First-principles data

Ba2InSbO (space group P21/m) by r2SCAN+rVV10 => density of states effective mass for electrons 0.27 m0, effective density of states in the conduction band at 300 K 3.5e+18 cm^-3, splitting between the lowest and second-lowest conduction bands 0.39 eV, effective hole mass 0.54 m0, DOS effective mass m*_DOS (holes) 1.2 m0, effective density of states for holes at T = 300 K 3.4e+19 cm^-3
Na2MgFeF7 weberite by r2SCAN+U => density of states effective mass for electrons 38 m0, effective density of states in the conduction band at 300 K 5.9e+21 cm^-3, gap to the next-higher conduction band in the same spin channel 0.08 eV, DOS effective mass m*_DOS (holes) 37 m0, effective density of states for holes at T = 300 K 5.6e+21 cm^-3, energy offset ΔE to the next same-spin valence band 0.00 eV
Sr2CrHfO6 (space group I4/m) by r2SCAN+U => density of states effective mass for electrons 1.8 m0, effective density of states in the conduction band at 300 K 6.1e+19 cm^-3, gap to the next-higher conduction band in the same spin channel 1.47 eV, effective hole mass 4.3 m0, DOS effective mass m*_DOS (holes) 6.9 m0, effective density of states for holes at T = 300 K 4.5e+20 cm^-3
Ag2 Mg1 Mn1 O4 (space group P2/m) by r2SCAN+U => density of states effective mass for electrons 4.6 m0, effective density of states in the conduction band at 300 K 2.5e+20 cm^-3, gap to the next-higher conduction band in the same spin channel 0.75 eV, effective hole mass 1.1 m0, DOS effective mass m*_DOS (holes) 1.6 m0, effective density of states for holes at T = 300 K 5e+19 cm^-3
SrTmInBr6 (space group P-31c) by r2SCAN+rVV10 => density of states effective mass for electrons 2.5 m0, effective density of states in the conduction band at 300 K 9.9e+19 cm^-3, splitting between the lowest and second-lowest conduction bands 0.07 eV, effective hole mass 0.76 m0, DOS effective mass m*_DOS (holes) 0.72 m0, effective density of states for holes at T = 300 K 1.5e+19 cm^-3
O2 Si1 (space group I-4) by DFT-r2SCAN => density of states effective mass for electrons 0.58 m0, effective density of states in the conduction band at 300 K 1.1e+19 cm^-3, splitting between the lowest and second-lowest conduction bands 2.88 eV, effective hole mass 9.5 m0, DOS effective mass m*_DOS (holes) 13 m0, effective density of states for holes at T = 300 K 1.1e+21 cm^-3
NaNpO2(AsO4) (space group P-1) by DFT-r2SCAN => density of states effective mass for electrons 2.6 m0, effective density of states in the conduction band at 300 K 1.1e+20 cm^-3, gap to the next-higher conduction band in the same spin channel 0.06 eV, exchange splitting between the conduction band minima of the two spin channels 0.25 eV, DOS effective mass m*_DOS (holes) 24 m0, effective density of states for holes at T = 300 K 3e+21 cm^-3
Li2Ga2Se3S (space group C2) by DFT-r2SCAN => density of states effective mass for electrons 0.31 m0, effective density of states in the conduction band at 300 K 4.3e+18 cm^-3, splitting between the lowest and second-lowest conduction bands 0.59 eV, effective hole mass 0.80 m0, DOS effective mass m*_DOS (holes) 0.94 m0, effective density of states for holes at T = 300 K 2.3e+19 cm^-3